First-principles data

With r²SCAN, we obtain for cubic TiFeRuGe (F-43m) a shear modulus μ of 129 GPa, a Young's modulus of 329 GPa, a Poisson's coefficient ν of 0.27, a ρ of 8.94 g cm⁻³, a bulk modulus −V(∂P/∂V) of 237 GPa and a Ranganathan–Ostoja-Starzewski anisotropy index of 0.00. Calculations on triclinic Zn2(HPO3)2·5H2O (P-1) with r²SCAN yield a me* of 1.10 m₀. Calculations on orthorhombic SrAu5Si2 (Immm) with r²SCAN yield a worst-axis ρ0λ of 18.2 ×10⁻¹⁶ Ω m². With r²SCAN, we obtain for hexagonal Ti5AgSb3 (P63/mcm) a plasma frequency of 1.98 eV, a r.m.s. Fermi speed of 2.19 ×10⁵ m/s, a product of resistivity and mean free path of 30.2 ×10⁻¹⁶ Ω m², a min. plasma freq. of 1.71 eV, a largest principal plasma frequency of 2.44 eV and a resistivity scaling figure of merit ρλ for the best axis of 21.5 ×10⁻¹⁶ Ω m². Calculations on orthorhombic NaAgZnF4 (Imma) with r²SCAN yield a Vzz(Zn) of -4.45 ×10²¹ V/m², a η of the EFG at Zn of 0.66, a modulus of the zinc nuclear quadrupole coupling e²Qq/h of 13.1 MHz and a position of the highest-frequency peak in the zinc NQR spectrum of 3.68 MHz. With r²SCAN+U, we obtain for monoclinic YbTi(PO4)2 (C2/m) a transport spin polarization Pt of 100 %. Calculations on LaAuSi (I-4m2) with r²SCAN yield a mean atomic volume of 23.5 Å^3/atom. Calculations on rhombohedral PdAu2Sn3 (R-3c) with r²SCAN yield a PDOS(EF) of palladium 4d orbitals per eV per atom of Pd of 0.18, a PDOS(EF) of gold 5d orbitals per eV per atom of Au of 0.084, a PDOS(EF) of tin 5s orbitals per eV per atom of Sn of 0.095 and a PDOS(EF) of tin 5p orbitals per eV per atom of Sn of 0.39. With r²SCAN+rVV10, we obtain for C10H12O4 (P21/c) an energy above the convex hull of 193 meV per atom, a cohesive energy of 4.83 eV per atom and a ρ of 1.50 g cm⁻³. Calculations on tetragonal Ti3GaC (P4/mbm) with r²SCAN yield a per-atom electron population of the occupied C(2p) states of 3.4 and a DOS-weighted average of E − EF over occupied C 2p states of -3.80 eV. With r²SCAN, we obtain for tetragonal Zr6ZnGa (P4/mmm) a PDOS(EF) of zirconium 4d orbitals per eV per atom of Zr of 1.03, a PDOS(EF) of zinc 3d orbitals per eV per atom of Zn of 0.018, a PDOS(EF) of gallium 4s orbitals per eV per atom of Ga of 0.013 and a PDOS(EF) of gallium 4p orbitals per eV per atom of Ga of 0.15. Calculations on orthorhombic ScRuH3 (Cmc21) with r²SCAN yield a hole mass parallel to the c-axis of 2.0 m₀, an a-axis hole effective mass of 3.1 m₀ and an effective mass of holes in the b direction of 3.8 m₀. With HSE06, we obtain for monoclinic Cu2SbSe3 (C2/m) a calculated E_gap of 0.00 eV. Calculations on monoclinic IrI2Cl (C2/m) with r²SCAN with spin–orbit coupling yield a r2SCAN band gap with spin-orbit coupling of 1.36 eV. With r²SCAN, we obtain for tetragonal Y3AgAl2 (P4/mmm) a density of states at the Fermi level of 0.60 per eV per atom. With r²SCAN, we obtain for YZr2 (Cmcm) a mean atomic volume of 26.1 Å^3/atom. Calculations on Sr2ScOsO6 (P21/c) with r²SCAN yield an energy offset ΔE to the next same-spin valence band of 0.31 eV. Calculations on monoclinic Na3Y2USe6 (C2/m) with r²SCAN+rVV10 yield an effective density of states in the valence band at 300 K of 7.1e+20 per cm³, an energy offset ΔE to the next same-spin valence band of 0.00 eV and an absolute energy difference between the majority- and minority-spin VBMs of 2.07 eV. With r²SCAN, we obtain for Ba2Au4AlSn3 (P-4m2) a hyperbolic bandwidth of 0.00 eV and an average interband ε₂ between 800 and 2500 nm of 25. With r²SCAN, we obtain for orthorhombic FeRuIr4 (Cmc21) a density of states at the Fermi level of 0.86 per eV per atom. With r²SCAN+rVV10, we obtain for rhombohedral La4Y3MgTe8 (R-3m) a real part of the dielectric constant at a wavelength of 633 nm of 0.10 and an imaginary permittivity ε″ at 633 nm of 4.1. With r²SCAN, we obtain for trigonal Mg2SiO4 (P-3m1) a formation energy per atom of -3.01 eV per atom. Experiment gives Mg2SiO4 (olivine, Pnma) a formation enthalpy of -508.2 kcal/mol (298 K). With r²SCAN, we obtain for YHfRh2 (P4/mmm) a R(450 nm) of 34 %, a R(550 nm) of 38 %, a R(633 nm) of 51 % and a R(650 nm) of 53 %. Calculations on orthorhombic ZrNb3C4 (Cmmm) with r²SCAN yield a shear modulus μ of 206 GPa, a Young's modulus of 500 GPa, a Poisson's coefficient ν of 0.21, a ρ of 7.45 g cm⁻³, a bulk modulus −V(∂P/∂V) of 291 GPa and a Ranganathan–Ostoja-Starzewski anisotropy index of 0.14. Calculations on monoclinic Sr2HoOsO6 (C2/m) with r²SCAN yield a mean atomic volume of 13.7 Å^3/atom. With r²SCAN, we obtain for orthorhombic BiHfZrO6 (Cmm2) an effective mass of holes in the b direction of 0.40 m₀, a hole mass parallel to the c-axis of 1.6 m₀ and an a-axis hole effective mass of 39 m₀. Calculations on cubic YMg2Al (F-43m) with r²SCAN yield an avg. Bader charge (Y) of 1.07 e, an avg. Bader charge (Mg) of 0.85 e and an avg. Bader charge (Al) of -2.78 e. With r²SCAN, we obtain for Ni6ZnB3 (Cmc21) a mean atomic volume of 9.5 Å^3/atom. Calculations on monoclinic Tl4BiCl7 (C2/m) with r²SCAN+rVV10 yield a me* of 0.31 m₀. With r²SCAN, we obtain for cubic PdP3 (Im-3) a plasma frequency of 2.47 eV, a r.m.s. Fermi speed of 2.81 ×10⁵ m/s and a product of resistivity and mean free path of 25.3 ×10⁻¹⁶ Ω m². Calculations on tetragonal Ti8Bi (I4/mmm) with r²SCAN yield a Vzz(Bi) of -13.7 ×10²¹ V/m², a η of the EFG at Bi of 0.00, a modulus of the bismuth nuclear quadrupole coupling e²Qq/h of 140 MHz and a position of the highest-frequency peak in the bismuth NQR spectrum of 23.3 MHz. With r²SCAN, we obtain for LiZnPdF6 (P42nm) an electron effective mass mn* (density of states) of 1.9 m₀, a NC (300 K) of 6.5e+19 per cm³, a spacing of the two lowest conduction bands in the spin channel of the CBM of 0.00 eV, a spin splitting between the conduction band edges of 0.57 eV, a valence-band hole effective mass of 46 m₀ and an effective hole mass for density of states calculations of 26 m₀.